{"compound": "amorphous In-Ga-Zn oxide (In:Ga:Zn = 2:1:1)", "system": "O atom (bonded to 1 In, 1 Ga and 1 Zn; 3.75 Å from the defect) at an O vacancy (charge +2; the missing O was bonded to 2 In and 2 Zn; nearest metals Zn at 1.8 Å, Zn at 2.1 Å, In at 2.3 Å, In at 2.7 Å and Ga at 3.3 Å)", "method": "r²SCAN", "remark": "not checked against measurements; a learned potential made the glass; includes a lasting rearrangement of the glass; without the cell's charged background, about 0.2 eV higher per unit of positive charge; with the core hole its sign may differ", "initial-state chemical shift of the O 1s binding energy from its mean in the defect-free film [eV]": 0.07, "change in the atom's initial-state O 1s binding energy on introducing the defect [eV]": 0.20}
{"compound": "Ru1 Ta1 Te4", "space_group": "Pmn2_1", "system": "relaxed using the r2SCAN functional, a the shortest axis and c the longest", "method": "LAK + Boltzmann transport with a constant mean free path", "remark": "not checked against measurements; without dispersion, so weakly bound layers or chains may lie too far apart", "Δρ⊥/ρ0 (orbital, averaged over three axes, Bλ = 100 T·nm) [%]": 2.8, "Δρ⊥/ρ0 (orbital, averaged over three axes, Bλ = 1000 T·nm) [%]": 96, "longitudinal Lorentz-force magnetoresistance Δρ/ρ0 (three-axis mean, B × mean free path = 100 T nm) [%]": 1.4, "longitudinal Lorentz-force magnetoresistance Δρ/ρ0 (three-axis mean, B × mean free path = 1000 T nm) [%]": 24}
{"compound": "two-atom system of uncharged Rb and Pd in free space", "system": "collision: head-on, energy: CM frame, electronic state: lowest found", "method": "scalar-relativistic ωB97M-V", "remark": "not checked against measurements", "distance of closest approach r0 at E = 1000 eV [angstrom]": 0.665, "distance of closest approach r0 at E = 3000 eV [angstrom]": 0.4716}
{"compound": "B-tantalum(V) oxide", "system": "interstitial ruthenium", "method": "HSE", "remark": "a lower state may be missing; a further charge may be stable; a charge may not be stable; the carriers may be the host's own; this method missed its lab check", "highest stable charge state [e]": 6}
{"compound": "*CH3C(CH3)NCHC → *CH3C(CH2)NCHC + *H on CoSi2(111) (Si-terminated)", "method": "harmonic transition-state theory on rev-vdW-DF2", "remark": "this method missed its lab check on barriers", "log10 of the forward rate constant in s⁻¹ at 200 °C": 5.9, "log10 of the forward rate constant in s⁻¹ at 300 °C": 7.1, "log10 of the forward rate constant in s⁻¹ at 400 °C": 7.9, "log10(k_rev/s⁻¹) at 300 °C, per site at unit coverages": 8.9}
{"compound": "Re_W in free-standing monolayer 2H-WTe2", "method": "HSE", "most positive stable charge state [e]": 1, "minimum stable charge state [e]": -1}
{"compound": "CrB-type nickel monoboride", "system": "a < c < b", "method": "r²SCAN", "lattice parameter along the a axis [angstrom]": 2.918, "b-axis length [angstrom]": 7.305, "c lattice constant [angstrom]": 2.963, "measured": "a = 2.93 Å (oC8, on the paper's own axes)"}
{"compound": "thermal ALD of MoSi2 on Si-terminated tetragonal MoSi2(112) using MoF6 and then SiH3CH3", "system": "doses: 10 Pa for 2 s then 100 Pa for 10 s, with 5 s purges", "method": "a mean-field microkinetic model on optB88-vdW//rev-vdW-DF2 (worse than guessing on published processes)", "remark": "this model missed its lab check; some by-products' volatility is assumed; saturation is unsure, as dense layers rebuild the surface; a dose's limit may be the assumed depth at some temperatures", "lower limit of the ALD temperature window (scanned from 50 to 400 °C) [°C]": 325, "T_max of the ALD window (temperature scan from 50 to 400 °C) [°C]": 325}
{"compound": "SiH4 adsorbed on Mo(110), with half a layer of O in threefold hollows (2×1)", "system": "coverage 0.89 per nm², intact", "method": "rev-vdW-DF2", "remark": "not checked against measurements; at best metastable, as a reacted form is lower in r2SCAN+rVV10", "adsorption energy (negative if bound) [eV]": -0.38}
{"compound": "gas-phase ion-pair formation e⁻ + ZrCp(NH2)2 → Zr(NH2)2⁺ + Cp⁻ + e⁻", "method": "r²SCAN-D4//ωB97X-D3(BJ)", "remark": "not checked against measurements", "0 K thermochemical threshold energy [eV]": 8.66}
{"compound": "diamond-cubic germanium", "system": "copper substitutional, spin-polarized, total moment 2 μB at charge state -1 and 1 μB at charge state -2", "method": "r²SCAN", "remark": "the spin is unsure; depends on the cell's size; such values missed their lab check", "ΔE_rel at q = -1, initial geometry q = -2 [eV]": 0.03, "SHR in charge state -1, from the geometry of charge state -2": 2.8, "ħω_eff, charge state q = -1, along the -1/-2 configuration coordinate [meV]": 10, "ΔE_rel at q = -2, initial geometry q = -1 [eV]": 0.03, "SHR in charge state -2, from the geometry of charge state -1": 2.7, "ħω_eff, charge state q = -2, along the -1/-2 configuration coordinate [meV]": 11}
{"compound": "Ru_i in amorphous HfAl2O5", "system": "charge state q = +2, electron chemical potential at midgap, average over the cells' most stable sites", "method": "PBEsol on r²SCAN geometries", "remark": "not checked against measurements; a learned potential made the glass; the glass settled further in some cells", "solution energy relative to bulk Ru [eV]": 2.67, "incorporation energy relative to an isolated Ru atom [eV]": -5.10}
{"compound": "HfO2", "space_group": "Pca21", "system": "N on O's site, charge 0, spin 1/2, on the O site with 3 Hf at a mean 2.10 Å, about C1 symmetry, nucleus: Hf with 1 N at 2.10 Å and 6 O at 2.11 to 2.24 Å, 2.1 Å from the atom with the most spin", "method": "HSE", "remark": "the electron may be partly the host's own; the isotropic part lacks core polarization", "¹⁷⁷Hf HFC principal value Aii (lowest in magnitude) [MHz]": -23.9, "¹⁷⁷Hf HFC principal value Aii (second largest in magnitude) [MHz]": -25.6, "¹⁷⁷Hf HFC principal value Aii (greatest in magnitude) [MHz]": -26.3}
{"compound": "the gas-phase dissociation Zr(NMe2)2(OH)⁻ → Zr(NMe2)(OH) + NMe2⁻", "method": "ωB97M-V//ωB97X-D3(BJ)", "remark": "not checked against measurements; a ground state's spin is unsure; spin-contaminated", "D(0 K) [eV]": 3.59}
{"compound": "AlH2(CH3) adsorbed on Al-terminated γ-TiAl(110)", "method": "detailed balance with unit sticking on RPBE//rev-vdW-DF2", "remark": "the same calculation in rev-vdW-DF2 missed its lab check on binding energies", "lg(k_des/s⁻¹) at T = 200 °C": 1.9, "lg(k_des/s⁻¹) at T = 300 °C": 4.5, "lg(k_des/s⁻¹) at T = 400 °C": 6.3}
{"compound": "bare Cu(111) surface", "system": "reaction Hf(NMe2)4 → Hf(NMe2)3* + NMe2* (Hf(NMe2)4 = tetrakis(dimethylamido)hafnium) at a full inhibitor layer of methanesulfonic acid (bound by MeSO3H → CH3SO3* + ½ H2; 5.4 per nm²), 1.48 nm² supercell", "method": "r²SCAN+rVV10", "remark": "not checked against measurements; a lower path may exist; the inhibitors move aside, over an unknown barrier; the reference layer relaxed to a lower form", "transition-state energy relative to the separated reactants [eV]": 0.77, "activation barrier from the adsorbed state [eV]": 1.41}
{"compound": "two-atom system of uncharged Kr and W in free space", "system": "zero of energy at infinitely separated atoms, lowest electronic state obtained", "method": "scalar-relativistic CCSD(T)", "remark": "not checked against measurements; lacks spin-orbit coupling, which matters here", "interatomic potential at 1.1 Å [eV]": 144.5, "interatomic potential at 1.2 Å [eV]": 95.07, "interatomic potential at 1.3 Å [eV]": 63.72, "interatomic potential at 1.4 Å [eV]": 43.08, "interatomic potential at 1.5 Å [eV]": 28.90, "interatomic potential at 1.6 Å [eV]": 19.38}
{"compound": "beta-trisilicon tetranitride", "space_group": "P6_3/m", "system": "manganese at the silicon position, charge -2, spin 5/2, about Cs symmetry, nucleus: Si with 4 N at 1.65 to 1.76 Å, 3.13 Å from the atom with the most spin, mean of 2 alike", "method": "r²SCAN on HSE06 geometries", "remark": "the isotropic part lacks core polarization", "isotropic part of the ²⁹Si hyperfine tensor [MHz]": -4.29, "axial spin-dipolar term b of the ²⁹Si A-tensor (A∥ = a_iso + 2b) [MHz]": -0.47}
{"compound": "the gas-phase reaction AsCl2(NiPr2) → AsCl2 + NiPr2", "method": "a collision-limit estimate on ωB97M(2)//PBE0-D3(BJ)", "remark": "not checked against measurements", "upper limit of log10 k∞ (k∞ in s⁻¹) at 200 °C": -8.2, "upper limit of log10 k∞ (k∞ in s⁻¹) at 300 °C": -3.3, "upper limit of log10 k∞ (k∞ in s⁻¹) at 400 °C": 0.1}
{"compound": "electron-impact fragmentation of ScCl2(SH) gas into the positive ion ScCl2⁺ and the negative ion SH⁻", "method": "r²SCAN-D4//ωB97X-D3(BJ)", "remark": "not checked against measurements", "0 K thermochemical threshold energy [eV]": 8.76}
{"compound": "otherwise H-terminated Si(110)", "system": "gain peak (mostly the Ge-H stretch of GeH bonded to two Ge and two Si) in the infrared difference spectrum (after less before, reacting groups only, field normal to the surface, 20 cm-1 line width) of the step GeH3* → GeH* + H2(g) (at two bonded surface atoms (Ge-GeH3 and Ge-H)), cell area 1.3 nm²", "method": "r²SCAN+rVV10", "remark": "the product may have lower forms", "harmonic frequency [cm⁻¹]": 2035}
{"compound": "the aqueous equilibrium [CrCl3(H2O)3] + Cl⁻ ⇌ [CrCl4(H2O)2]⁻ + H2O", "method": "ωB97M-V/SMD//B3LYP-D4 with 12 explicit outer waters", "remark": "this method missed its lab check; the method's mean absolute error on like measurements is 1.8 log units", "base-10 logarithm of the binding constant K at 25 °C": -2.5, "standard Gibbs free energy of reaction at 25 °C [kJ/mol]": 14.3}
{"compound": "isolated neutral Y–Y diatomic system", "system": "zero of energy at infinitely separated atoms, lowest electronic state obtained", "method": "scalar-relativistic r²SCAN", "remark": "not checked against measurements", "interatomic potential at 2.2 Å [eV]": 0.178, "interatomic potential at 2.4 Å [eV]": -0.655, "interatomic potential at 2.6 Å [eV]": -1.098}
{"compound": "α-cristobalite SiO2(101) with a surface F concentration of 4.9 × 10¹⁴ atoms/cm²", "system": "etch step (*O)2SiF2 + CH3F(g) → (*O)SiF3 + *OCH3 (CH3F breaking the Si-O back bond; once the site has reacted with 1 HF), 1.63 nm² surface cell", "method": "rev-vdW-DF2//r²SCAN+rVV10", "remark": "r2SCAN+rVV10 missed its lab check on barriers", "activation energy from the adsorbed state [eV]": 2.46, "transition-state energy relative to the separated reactants [eV]": 2.22, "reverse barrier height [eV]": 2.51, "overall forward barrier (maximum energy rise between any two states in reaction order) [eV]": 2.46}